First-principles data

crystal & system & theory & remark & log10 of the reaction rate per free site in s⁻¹ from the gas phase at 1 Torr and 25 °C & log10 of the reaction rate per free site in s⁻¹ from the gas phase at 1 Torr and 250 °C & log10 of the reaction rate per free site in s⁻¹ from the gas phase at 1 Torr and 600 °C & log₁₀[k(25 °C)/s⁻¹] for reaction from the adsorbed complex & log₁₀[k(250 °C)/s⁻¹] for reaction from the adsorbed complex & log₁₀[k(600 °C)/s⁻¹] for reaction from the adsorbed complex \\
\hline
Si(100)(2×1) with two F atoms per dimer (one on each Si) & etch step (*O)(*Si)(*SiF)SiF + HF(g) → (*O)(*Si)SiF2 + *SiHF (HF breaking the Si-Si dimer bond; O inserted in one of its back bonds), lateral cell size: 1.18 nm² & transition-state theory on HSE06-D3(BJ)//r²SCAN+rVV10 with a CCSD(T) cluster correction & r2SCAN+rVV10 missed its lab check on barriers & -21.9 & -11.1 & -5.3 & -17.2 & -4.7 & 1.9 \\